Simulation summary

## clean W(110) surface, C atom (in C3H7Si; bonded to 3 H and C) of reacted Si(nPr)Cl3 (split into C3H7Si (on W) and 3 × Cl (on W)), coverage = 0.88/nm2
r²SCAN on r²SCAN+rVV10 geometries results
remark: other products may be lower; a charge-transfer final state, so the main line may lie higher
Bader charge of C (with the core hole, counting its charge): -1.11 e
adsorbate's gain of Bader electrons with the core hole (which overstates the charge transfer): 0.62

## diamond cubic Si, nitrogen-sulfur pair (N_{i}–S_{Si}), charge +1, atom: Si with 1 S at 2.33 Å and 3 Si at 2.34 to 2.38 Å, 2.3 Å from the defect
r²SCAN ΔSCF results
remark: such values missed their lab check; one k-point can split like atoms by about 0.3 eV; the frozen core may make Si's shifts 10 to 20% too large
core-level Si 2p binding-energy shift (relative to the perfect crystal): 1.22 eV
initial-state part of the Si 2p shift (relative to the perfect crystal): 1.23 eV
final-state (screening) part of the Si 2p shift (relative to the perfect crystal): -0.01 eV